DFT results

Formula, Space group, Case, Functional, Remark, Result
beta-Ga₂O₃, -, "Cr_Ga, octahedral Ga site, charge state +1, 2 unpaired electrons, no free-carrier scattering, 1×10²⁰ cm⁻³, 300 K, RTA", r²SCAN + T-matrix and Boltzmann transport, this method missed its lab check on dopants that give free carriers; the defect's scattering is probably a little low; leaves out scattering by the defect's spin or reorientation; the change in the bonds probably reaches beyond the atoms calculated, phonon frequency at 50% cumulative lattice thermal conductivity 2.2 THz; mean free path below which phonons carry 50% of the heat 81 nm
alpha-TeO₂, "P4₁2₁2, #92", Mn_Te, r²SCAN with HSE06 band edges, this method missed its lab check on levels, zero-phonon line (ZPL) for hole capture at q = -2 2.37 eV; Franck–Condon shift for hole capture at charge -2 0.96 eV; classical activation energy for non-radiative capture of a hole by the defect with charge -2 0.52 eV
"adsorbed CH₃ on CoAl(110) (mixed Al/Co termination, AlCl precoverage 4.4 nm⁻²)", -, lateral cell area: 0.91 nm², r²SCAN+rVV10//rev-vdW-DF2, the same calculation in rev-vdW-DF2 missed its lab check on clean surfaces; the slab's lower magnetic state isn't used, Ead (negative = bound) -2.30 eV; adsorption energy difference from the bare surface (positive if weaker) 0.01 eV
non-crystalline In–Ga–Zn oxide with [In]:[Ga]:[Zn] = 10:1:1, -, "O atom (bonded to 2 In and 1 Zn; 3.23 Å from the defect) at an O vacancy with one H 2.5 Å away (charge -1; as H on metal; the missing O was bonded to 2 In and 1 Ga; the metals nearest to the vacant site are In at 1.4 Å, Ga at 1.6 Å, In at 2.2 Å, In at 3.2 Å and In at 3.5 Å)", LAK on r²SCAN geometries, "such values missed their lab check; a learned potential made the glass; metals trap two of the electrons, and in HSE06 such forms are almost never as stable as charge +1", C_Q(¹⁷O) 3.80 MHz